aluminum arsenide AlAs in F-43m, hydrogen interstitial at the Al-core 90-degree Shockley partial, Burgers vector 1/6⟨112⟩, line along ⟨110⟩, glide plane (111), core structure: glide set, with the double-period reconstruction, one defect per 16.1 Å of line by DFT-r2SCAN → d<sub>NN</sub>(H), bulk, q = -1 1.85 Å, Löwdin partial charge of H in the bulk for the -1 charge state -0.24 e